First-principles data

| Crystal | Space group | Functional | a-axis electrical conductivity per relaxation time σ/τ of the undoped material at room temperature [×10¹⁸ per Ω m s] | a-axis electrical conductivity per relaxation time σ/τ of the undoped material at 600 K [×10¹⁸ per Ω m s] | a-axis electrical conductivity per relaxation time σ/τ of the undoped material at 900 K [×10¹⁸ per Ω m s] | Intrinsic σ/τ along c at room temperature [×10¹⁸ per Ω m s] | Intrinsic σ/τ along c at 600 K [×10¹⁸ per Ω m s] | Intrinsic σ/τ along c at 900 K [×10¹⁸ per Ω m s] |
|---|---|---|---|---|---|---|---|---|
| BaCuSb | P6<sub>3</sub>/mmc, no. 194 | HSE06 + spin-orbit coupling | 2.2 | 4.8 | 8.1 | 0.58 | 1.3 | 2.3 |